DFT results

MoMnGaC (space group P-3m1, trigonal) was studied in r2SCAN+SOC, where its N(E) within ~0.2 eV of EF equals 0.366 states/eV per atom, its maximum local spin moment equals 2.608 Bohr magnetons and its largest orbital moment magnitude on any atom equals 0.014 Bohr magnetons.
Within r2SCAN, In3Al2As5 (space group C2/m, monoclinic) is found to have a formation energy of -0.18 eV/atom.
Within HSE06, Sr4MgO5 (space group I4/m, tetragonal) is found to have a calculated minimum direct band gap of 5.043 eV.
Within r2SCAN, tilasite (CaMgAsO4F) is found to have a formation energy of -2.77 eV/atom.
W3Ir2Ni (space group P4/mmm, tetragonal) was studied in PBEsol, where its elastic stiffness c33 equals 497.4 GPa, its elastic stiffness c44 equals 215.7 GPa, its νH equals 0.284, its speed of sound (longitudinal, polycrystalline) equals 5.353 km/s, its aggregate shear-wave velocity VS equals 2.940 km/s and its Debye temperature ΘD from the average sound velocity equals 403.3 K.
SnPtS4 (space group P-4m2, tetragonal) (under uniaxial strain of +3% in the [001] direction) was studied in PBEsol, where its volume equals 22.0 Å3/atom.
Pb2RuTaO6 (space group P4/mmm, tetragonal) (+2% biaxial strain parallel to (110), zero out-of-plane strain) was studied in r2SCAN, where its net spin moment equals 0.10 Bohr magnetons per atom.
Within LDA, HfH2S2 (space group C2/m, monoclinic) (remark: doubtful: it includes the strain energy of another functional's geometry) is found to have a formation energy of -1.02 eV/atom.
Within r2SCAN, MnIn12 (space group Im-3, cubic) (at 1 GPa) is found to have a volume of 24.5 Å3/atom.
Within DD-RSH-CAM, gallium vanadate (space group Cmcm, orthorhombic) is found to have a calculated minimum direct band gap of 6.545 eV.
Y2BiC2 (space group I4/mmm, tetragonal) (at the lattice parameters of Y2BiO2) was studied in HSE06, where its N(E) within ~0.2 eV of EF equals 0.525 states/eV per atom.
SiCl4 (space group I-43m) (at 0.5 GPa) was studied in r2SCAN+rVV10, where its optical absorption threshold at 10 per micron equals 6.886 eV, its R(589 nm) equals 6.485 %, its refractive index at 589 nm equals 1.683, its extinction coefficient k at 589 nm equals 0.000, its refractive index at 193 nm equals 2.074 and its extinction coefficient k at 193 nm equals 0.002.
Within r2SCAN, NbCo6Al5 (space group Cmmm, orthorhombic) (remark: doubtful) is found to have a formation energy of -0.48 eV/atom.
Sn3Bi2Se6 (space group P-31m, trigonal) was studied in MACE-MPA-0 (machine-learned potential) (remark: without LO-TO splitting), where its highest optical phonon frequency at Γ equals 152 cm^-1.
YPdAl5 (space group P4/mmm, tetragonal) was studied in BLYP, where its formation energy equals -0.58 eV/atom.
Within PET-OMat-S (machine-learned potential), Cs3K2AuBi2 (space group R-3m, rhombohedral) is found to have a volume of 45.1 Å3/atom.